DFT (r2SCAN) predicts that Sn$_{3}$GeO$_{5}$ (P2$_{1}$) (remark: signs depend on the cell's orientation) has an ionic Pockels coefficient r63 of 5.38 pm/V, an ionic Pockels coefficient r61 of 4.54 pm/V, an ionic Pockels coefficient r41 of 1.78 pm/V, an ionic Pockels coefficient r43 of 0.92 pm/V, an ionic Pockels coefficient r22 of 0.79 pm/V and an ionic Pockels coefficient r52 of -0.52 pm/V. DFT (r2SCAN) predicts that BaSi$_{2}$O$_{2}$N$_{2}$ (Cmc2$_{1}$) (remark: signs depend on the cell's orientation) has an ionic Pockels coefficient r42 of 1.61 pm/V, an ionic Pockels coefficient r51 of -0.52 pm/V, an ionic Pockels coefficient r13 of -0.16 pm/V, an ionic Pockels coefficient r33 of 0.10 pm/V and an ionic Pockels coefficient r23 of 0.25 pm/V. DFT (r2SCAN) predicts that MoBi$_{2}$O$_{6}$ (Pca2$_{1}$) (remark: signs depend on the cell's orientation) has an ionic Pockels coefficient r13 of 7.72 pm/V, an ionic Pockels coefficient r51 of 7.26 pm/V, an ionic Pockels coefficient r33 of 6.28 pm/V, an ionic Pockels coefficient r42 of 5.41 pm/V and an ionic Pockels coefficient r23 of 3.78 pm/V. DFT (r2SCAN) predicts that trigonal LiKSO$_{4}$ (remark: signs depend on the cell's orientation) has an ionic Pockels coefficient r33 of -0.75 pm/V, an ionic Pockels coefficient r51 of 0.19 pm/V, an ionic Pockels coefficient r13 of 0.15 pm/V and an ionic Pockels coefficient r11 of -0.08 pm/V. DFT (r2SCAN) gives La₂NTeF (I-4m2) (remark: signs depend on the cell's orientation) an ionic Pockels coefficient r51 of -10.9 pm/V and an ionic Pockels coefficient r13 of -1.00 pm/V. DFT (r2SCAN) gives Zn$_{2}$MoO$_{7}$Te (P2$_{1}$) (remark: signs depend on the cell's orientation) an ionic Pockels coefficient r32 of 2.88 pm/V, an ionic Pockels coefficient r43 of 1.47 pm/V, an ionic Pockels coefficient r52 of 1.73 pm/V, an ionic Pockels coefficient r41 of 1.46 pm/V, an ionic Pockels coefficient r12 of 0.90 pm/V and an ionic Pockels coefficient r63 of 0.92 pm/V. DFT (r2SCAN) predicts that Cd$_{3}$MgO$_{4}$ (P$\bar{4}$3m) (remark: signs depend on the cell's orientation) has an ionic Pockels coefficient r41 of -0.72 pm/V. DFT (r2SCAN) predicts that Ti$_{2}$CaSrN$_{4}$ (P4mm) (remark: signs depend on the cell's orientation) has an ionic Pockels coefficient r51 of -0.71 pm/V, an ionic Pockels coefficient r13 of -0.06 pm/V and an ionic Pockels coefficient r33 of 0.12 pm/V.